According to vdW-DF-C09, ScGaO<sub>3</sub> [#161] has a hole effective mass (harmonic mean over directions) of 1.957 m_e.

According to PBEsol+D3(BJ), Ba<sub>2</sub>Sb<sub>2</sub>O<sub>5</sub> [#14] ((001) biaxial strain, ε = +1%) has a calculated E<sub>gap</sub> of 1.66 eV.

According to GGA-PBE, PbSnO<sub>3</sub> (lead metastannate) [#38] ([001] axis strained uniaxially by -1%) has a lattice parameter a of 4.129 angstrom, a unit cell dimension b of 5.865 angstrom, a lattice parameter c of 5.851 angstrom, a mass per unit volume of 8.765 g/cc, an average nearest-neighbor distance of 2.119 angstrom and a shortest Sn–neighbor distance in the first coordination shell of 2.037 angstrom. When unstrained PbSnO3 (phase not stated) is measured, the density is 8.1 g/cm³.

According to rigid-ion Morse (force field), Ni<sub>4</sub>TiSiO<sub>8</sub> [#216] has a mean atomic volume of 10.1 Å^3/atom.

At the GGA-PBE level, Zr2Cd [I4/mmm] (remark: doubtful) shows a ⟨v<sub>F</sub>⟩ of 3.067 10⁵ m/s.

According to revPBE, Zr<sub>4</sub>Nb<sub>2</sub>C<sub>3</sub>N<sub>3</sub> [#156] (remark: doubtful: it includes the strain energy of another functional's geometry) has a configurational energy relative to the ordered P-3m1 structure containing 33% unlike pairs of 0.878 meV per atom.

At the DFT-LDA level, PdNi3Si4 [Pm] (remark: doubtful: it includes the strain energy of another functional's geometry) shows an E<sub>form</sub> of -0.55 eV/atom.

According to PET-OMat-S (machine-learned potential), a sheet of W3S5Te (+1.5% biaxial strain in its plane) has a strain energy E<sub>s</sub> of 6.102 meV per atom and an average in-plane stress σ<sub>2D</sub> (+ tensile, − compressive) of 2.109 N/m.